Co14Pd [P42/mnm], (001) surface | r2SCAN | surface energy per unit area 2.06 J m⁻²
cubic PtBi$_{2}$(110) surface | r2SCAN | surface energy per unit area 0.70 J m⁻²
Ga$_{26}$AlN$_{27}$(100) surface [No. 225] | r2SCAN | surface energy per unit area 1.09 J m⁻²
Tl$_{2}$ZrTe$_{3}$(001) surface [No. 11] | r2SCAN+rVV10 | surface energy per unit area 0.25 J m⁻²
Lu$_{5}$Pt$_{3}$(11$\bar{2}$2) surface [No. 193] | r2SCAN | surface energy per unit area 1.12 J m⁻²
AgIn$_{2}$AsS$_{2}$(001) surface [No. 119] | r2SCAN+rVV10 | surface energy per unit area 0.38 J m⁻²
Hg$_{3}$Cd$_{8}$CrTe$_{12}$(111) surface [No. 1] | r2SCAN+rVV10 | surface energy per unit area 0.40 J m⁻²
Nb2Sn [P42/mnm], (100) surface | r2SCAN | surface energy per unit area 1.40 J m⁻²
Mo5C2 [C2/c], (11-1) surface | PBEsol | surface energy per unit area 3.12 J m⁻²
Ir7WN16 [P1], (001) surface | r2SCAN | surface energy per unit area 1.82 J m⁻²
MgBe2Te3 [Cc], (22-1) surface | r2SCAN+rVV10 | surface energy per unit area 0.61 J m⁻²
Y$_{4}$HfN$_{5}$(101) surface [No. 12] | r2SCAN | surface energy per unit area 1.24 J m⁻²